Crystal; Space group; Case; Method; Result
HfTiTaN₃; P3m1, no. 156; -; SevenNet-l3i5 (machine-learned potential); "C44 114.0 GPa; Poisson's ratio from the Hill-averaged bulk and shear moduli 0.358; polycrystalline longitudinal sound velocity 5.766 km s⁻¹; polycrystalline transverse sound velocity 2.709 km s⁻¹; θD^el 411.4 K"
ordered Mg₀.₅Zn₀.₅O; C2/m, no. 12; -; PBEsol; ΔEf -2.07 eV/atom
Cd8S5Se3; Pm; +0.5% uniaxial strain along [001]; LDA; "largest Se–ligand distance in the first coordination shell 2.614 Å; mean ε_trans -0.190 %"
RuIr; P6̄m2, no. 187; (0001) in-plane biaxial strain of -1.2%; CHGNet 0.3.0 (machine-learned potential); wavenumber of the lowest-lying optical phonon at the Brillouin zone centre (negative if imaginary) 99.21 cm-1